DFT results

According to r²SCAN+rVV10 shifted to the HSE06 gap, C₁₅H₁₄BrMnN₂O₃S [P1̄] has a real part of the refractive index at 589 nm with the electric field 39° off the b axis of 1.85, a 589 nm index of refraction with vibration direction approximately normal to (100) of 1.93 and a principal index of refraction at λ = 589 nm with vibration direction 45° from c of 1.96. At the r²SCAN+rVV10 shifted to the HSE06 gap level, LaNpCl₆ [P6̄] shows an ordinary index n_o at 589 nm (E ⊥ c) of 1.86 and a c-axis refractive index at 589 nm of 1.90. According to r²SCAN+U shifted to the HSE06 gap, RaYCuFeO₅ [P4mm] has an ordinary index n_o at 589 nm (E ⊥ c) of 2.46 and a c-axis refractive index at 589 nm of 2.06. At the r²SCAN+U shifted to the HSE06 gap level, CrTi(PO₄)₂ [P1] shows a 589 nm index of refraction with vibration direction approximately normal to (100) of 1.75, a real part of the refractive index at 589 nm with the electric field 19° off the b axis of 1.79 and a principal index of refraction at λ = 589 nm with vibration direction 13° from c of 1.83. At the r²SCAN+rVV10 shifted to the HSE06 gap level, C₂₂H₁₆N₂ [P1̄] shows a principal index of refraction at λ = 589 nm with vibration direction 51° from c of 1.57, a refractive index at 589 nm in a direction 33° from the a axis of 1.85 and a real part of the refractive index at 589 nm with the electric field 28° off the b axis of 2.52. At the r²SCAN+rVV10 shifted to the HSE06 gap level, K₂La₂SnS₆ [C2/m] shows a refractive index at 589 nm normal to the ab plane of 2.19, a n_a(589 nm) of 2.47 and a refractive index n along [010] at λ = 589 nm of 2.47. According to r²SCAN shifted to the HSE06 gap, BaPtP₂O₇ [Pnma] has a n_a(589 nm) of 1.78, a refractive index n along [010] at λ = 589 nm of 1.90 and a c-axis refractive index at 589 nm of 1.79. According to r²SCAN shifted to the HSE06 gap, NiGeS [Pca2₁] has a n_a(589 nm) of 5.33, a refractive index n along [010] at λ = 589 nm of 6.10 and a c-axis refractive index at 589 nm of 5.44. At the r²SCAN shifted to the HSE06 gap level, PaIrS₄ [Cccm] shows a n_a(589 nm) of 3.59, a refractive index n along [010] at λ = 589 nm of 3.44 and a c-axis refractive index at 589 nm of 4.04. According to r²SCAN+rVV10 shifted to the HSE06 gap, TlNCl [Immm] has a n_a(589 nm) of 1.95, a refractive index n along [010] at λ = 589 nm of 2.02 and a c-axis refractive index at 589 nm of 1.89. At the r²SCAN+rVV10 shifted to the HSE06 gap level, Ba₂CaGa₂As₄ [C2/m] shows a principal index of refraction at λ = 589 nm with vibration direction 13° from c of 3.61, a refractive index n along [010] at λ = 589 nm of 3.68 and a refractive index at 589 nm in a direction 33° from the a axis of 3.95. At the r²SCAN+rVV10 shifted to the HSE06 gap level, CsTlCu₂I₄ [I222] shows a n_a(589 nm) of 2.19, a refractive index n along [010] at λ = 589 nm of 2.13 and a c-axis refractive index at 589 nm of 2.12. According to r²SCAN+rVV10 shifted to the HSE06 gap, C46H26Cl6 [P-1] has a principal index of refraction at λ = 589 nm with vibration direction 16° from c of 1.43, a real part of the refractive index at 589 nm with the electric field 21° off the b axis of 2.49 and a refractive index at 589 nm in a direction 39° from the a axis of 2.38. At the r²SCAN+rVV10 shifted to the HSE06 gap level, MgSnAsP [I2₁2₁2₁] shows a n_a(589 nm) of 3.51, a refractive index n along [010] at λ = 589 nm of 3.48 and a c-axis refractive index at 589 nm of 3.55. According to r²SCAN shifted to the HSE06 gap, SrPuN₂ [R3̄m] has an ordinary index n_o at 589 nm (E ⊥ c) of 4.33 and a c-axis refractive index at 589 nm of 2.53. At the r²SCAN+rVV10 shifted to the HSE06 gap level, C₂H₈N₂S₂Zn₂ [Pbca] shows a n_a(589 nm) of 2.00, a refractive index n along [010] at λ = 589 nm of 1.93 and a c-axis refractive index at 589 nm of 1.96. At the r²SCAN+rVV10 shifted to the HSE06 gap level, Cs₂NpI₂Br₄ [I4/mmm] shows an ordinary index n_o at 589 nm (E ⊥ c) of 1.93 and a c-axis refractive index at 589 nm of 2.01. According to r²SCAN+U shifted to the HSE06 gap, FrNiInF6 [Imma] has a n_a(589 nm) of 1.54, a refractive index n along [010] at λ = 589 nm of 1.52 and a c-axis refractive index at 589 nm of 1.53. According to r²SCAN shifted to the HSE06 gap, BiCuS₂ [Pm] has a refractive index at 589 nm in a direction 44° from the a axis of 4.08, a refractive index n along [010] at λ = 589 nm of 4.13 and a principal index of refraction at λ = 589 nm with vibration direction 29° from c of 4.67. According to r²SCAN shifted to the HSE06 gap, ordered Cd₀.₇₅Zn₀.₂₅O [Pmn2₁] has a n_a(589 nm) of 2.15, a refractive index n along [010] at λ = 589 nm of 2.16 and a c-axis refractive index at 589 nm of 2.25. At the r²SCAN shifted to the HSE06 gap level, Sm6TcO12 [R-3] shows an ordinary index n_o at 589 nm (E ⊥ c) of 2.29 and a c-axis refractive index at 589 nm of 2.24. At the r²SCAN+rVV10 shifted to the HSE06 gap level, Rb2Tl2CdBr6 [C2/m] shows a refractive index at 589 nm in a direction 8° from the a axis of 1.94, a 589 nm index of refraction with vibration direction nearly normal to (001) of 1.96 and a refractive index n along [010] at λ = 589 nm of 1.97. At the r²SCAN shifted to the HSE06 gap level, BaHo₂PdO₅ [P4/mbm] shows an ordinary index n_o at 589 nm (E ⊥ c) of 2.16 and a c-axis refractive index at 589 nm of 2.27. At the r²SCAN+rVV10 shifted to the HSE06 gap level, Na₂HgSnCl₆ [R3] shows an ordinary index n_o at 589 nm (E ⊥ c) of 2.10 and a c-axis refractive index at 589 nm of 2.11. At the r²SCAN shifted to the HSE06 gap + SOC level, BiMgTaO₅ [Pbca] shows a n_a(589 nm) of 2.25, a refractive index n along [010] at λ = 589 nm of 2.25 and a c-axis refractive index at 589 nm of 2.21. According to r²SCAN+rVV10 shifted to the HSE06 gap, Zn₂PtBr₈ [C2/m] has a refractive index at 589 nm in a direction 28° from the a axis of 2.66, a refractive index n along [010] at λ = 589 nm of 2.90 and a principal index of refraction at λ = 589 nm with vibration direction 29° from c of 3.25. At the r²SCAN+U shifted to the HSE06 gap level, VOF₂ (vanadyl difluoride) [P1] shows a real part of the refractive index at 589 nm with the electric field 44° off the b axis of 1.68, a refractive index at 589 nm in a direction 37° from the a axis of 1.85 and a real part of the refractive index at 589 nm with the electric field 46° off the b axis of 2.19. According to r²SCAN+rVV10 shifted to the HSE06 gap, C₇H₉CuIN [C2/c] has a 589 nm index of refraction with vibration direction approximately normal to (100) of 1.77, a refractive index n along [010] at λ = 589 nm of 1.97 and a principal index of refraction at λ = 589 nm with vibration direction 5° from c of 2.01. According to r²SCAN shifted to the HSE06 gap, Li₇Cu₂N₃ [R3̄m] has an ordinary index n_o at 589 nm (E ⊥ c) of 2.58 and a c-axis refractive index at 589 nm of 3.66. At the r²SCAN+rVV10 shifted to the HSE06 gap level, C₈H₁₅NO₆ [P2₁] shows a principal index of refraction at λ = 589 nm with vibration direction 29° from c of 1.57, a refractive index n along [010] at λ = 589 nm of 1.60 and a refractive index at 589 nm in a direction 18° from the a axis of 1.63. At the r²SCAN+rVV10 shifted to the HSE06 gap level, RbPbInCl₄ [I4mm] shows an ordinary index n_o at 589 nm (E ⊥ c) of 1.98 and a c-axis refractive index at 589 nm of 1.99. According to r²SCAN shifted to the HSE06 gap, Li₂BeSiO₄ (lithium beryllium silicate) [C222₁] has a n_a(589 nm) of 1.61, a refractive index n along [010] at λ = 589 nm of 1.61 and a c-axis refractive index at 589 nm of 1.60. Measurements on Li2BeSiO4 (Pc) find a refractive index of 1.633 (at 589 nm, greatest principal value). Measurements on Li2BeSiO4 (liberite, Pc) find a refractive index of 1.622 (at 589 nm, least principal value).